Simulation summary

compound, system, method, result
m-HfO2, "Au incorporated on the Hf sublattice (AuHf), net charge -3, off-centre Au in the optimised geometry, akin to an interstitial with an adjacent vacancy", DFT-PBEsol, gold–oxygen separation for the 5th closest O in the combined coordination environment of Au and its unrelaxed site 3.10 Å; Au–O stretching force constant for the 5th nearest O among the neighbors of Au and of its initial site 0.2 eV/Å²; gold–oxygen separation for the 6th closest O in the combined coordination environment of Au and its unrelaxed site 3.22 Å; Au–O stretching force constant for the 6th nearest O among the neighbors of Au and of its initial site -0.3 eV/Å²; gold–oxygen separation for the 7th closest O in the combined coordination environment of Au and its unrelaxed site 3.52 Å; Au–O stretching force constant for the 7th nearest O among the neighbors of Au and of its initial site -0.2 eV/Å²
β-Ga2O3, "Au incorporated on the Ga sublattice (AuGa), Ga_oct site, q = 0", DFT (r2SCAN), 4th shortest Au–O interatomic distance 2.06 Å; k_stretch(Au–O) for the 4th nearest O 10.6 eV/Å²; 5th shortest Au–O interatomic distance 2.46 Å; k_stretch(Au–O) for the 5th nearest O 2.7 eV/Å²; 6th shortest Au–O interatomic distance 2.49 Å; k_stretch(Au–O) for the 6th nearest O 2.9 eV/Å²